SrLaGa2 in Amm2 by DFT (r2SCAN) -> enthalpy of formation -0.6 eV/atom
rhombohedral Sr-Ni-Zn-Ga compound SrNiZnGa in R3m by DFT (r2SCAN) -> shear modulus μ 28.0 GPa, E 73.0 GPa, transverse contraction ratio 0.30, density 5.57 g/cc, K 59.1 GPa, A^U 2.7
trigonal Ba-Mg-In-Ga compound BaMgIn₂Ga₂ in P-3m1 by DFT (r2SCAN) (remark: elastically unstable) -> density 5.62 g/cc
tetragonal magnesium palladium antimonide (MgPd₆Sb) in P4/mmm by DFT (r2SCAN) -> Mg-site Vzz -0.28 ×10²¹ V/m², (Vxx − Vyy)/Vzz at the Mg site 0.00, unsigned quadrupole coupling constant (QCC) of Mg 1.33 MHz, highest NQR transition frequency for Mg 0.399 MHz, Sb-site Vzz 0.70 ×10²¹ V/m², (Vxx − Vyy)/Vzz at the Sb site 0.00
monoclinic barium iron iodide (BaFe₂I₈) in C2/m by r2SCAN+U+rVV10 -> 5p-projected electron count per Ba site in the occupied bands 6.0, DOS-weighted average of E − E_VBM over occupied Ba 5p states -12.75 eV, 3d-projected electron count per Fe site in the occupied bands 6.1, DOS-weighted average of E − E_VBM over occupied Fe 3d states -5.45 eV, 5p-projected electron count per I site in the occupied bands 5.5, DOS-weighted average of E − E_VBM over occupied I 5p states -1.40 eV
monoclinic strontium lanthanum niobium oxide (Sr₂LaNbO₆) in P2₁/c by hybrid DFT (HSE06) -> calculated Eg (direct) 4.93 eV, calculated band gap with SOC 4.74 eV
tetragonal CaBeAsF in P4/nmm by r2SCAN + SOC -> r2SCAN-calculated gap including spin-orbit effects 1.47 eV
rhombohedral Y₈GaSb₃Te₄ in R-3m by r2SCAN+rVV10 -> bulk modulus 64 GPa
rhombohedral sodium thallium silver iodide (Na₃Tl₄AgI₈) in R-3m by r2SCAN+rVV10 -> average volume per atom 36 Å^3/atom
orthorhombic La-Ag-Al compound La₃Ag₉Al₂ in Immm by DFT (r2SCAN) -> N(EF) 0.55 per eV per atom
orthorhombic magnesium zinc antimonide (Mg₁₄ZnSb) in Amm2 by DFT (r2SCAN) -> 450 nm reflectance 86 %, 550 nm reflectance 86 %, 633 nm reflectance 85 %, 650 nm reflectance 85 %
tetragonal tungsten bronze Ba₃ZrNb₄O₁₅ by DFT (r2SCAN) -> 2p-projected electron count per O site in the occupied bands 5.0, DOS-weighted average of E − E_VBM over occupied O 2p states -2.32 eV
Ce2NCl3 in Ibam by r2SCAN+U -> elastic stiffness C44 0.9 GPa, elastic stiffness C55 5.4 GPa, elastic stiffness C66 31.2 GPa
orthorhombic potassium cobalt sulfide (K₂CoS₂) in Ibam by r2SCAN+rVV10 -> E_hull 0.0 meV atom⁻¹, atomization energy per atom 3.65 eV/atom, density 2.67 g/cc
rhombohedral Ra₂CaC₆O₆N₆ in R-3 by DFT (r2SCAN) -> hole effective mass mh* in the (001) plane 5.6 m₀, effective mass of holes in the c direction 49 m₀
rhombohedral francium praseodymium telluride (FrPrTe₂) in R-3m by r2SCAN+rVV10 shifted to the HSE06 gap -> static refractive index n(0) 2.48, high-frequency relative permittivity 6.17, RI at 589 nm 2.82, optical birefringence (λ → ∞) 0.101, refractive-index anisotropy at 589 nm 0.193, lowest photon energy with direct absorption coefficient α_dir ≥ 1 μm⁻¹ 2.58 eV